Computed values

copper dialuminide (CuAl2) (space group I4/mcm), random distribution of S on the Al sublattice, Al-site fraction 4%, overall site fraction 2.9/100
functional: r2SCAN on PBEsol geometries
remark: many defects may have changed form on relaxing
N(E_F): 0.30 states/(eV atom)

W (space group Im-3m), randomly placed Re atoms on W sites, 6.0 per 100 lattice sites
functional: r2SCAN on PBEsol geometries
N(E_F): 0.49 states/(eV atom)

diplatinum silicide (Pt2Si) (space group I4/mmm), free-standing wire, 0.46 nm across and running along [110],, 6 atoms per unit cell, composition Pt4Si2
functional: RPBE on rescaled r2SCAN geometries
remark: partly reconstructed from the ideal cut
N(E_F): 0.392 states/(eV atom)

amorphous Ti30Si45C25, melt-quenched
functional: LDA on PBEsol geometries
remark: some light atoms bonded to each other; not fully relaxed; a learned potential made the glass
electronic density of states at the Fermi energy: 0.44 states/(eV atom)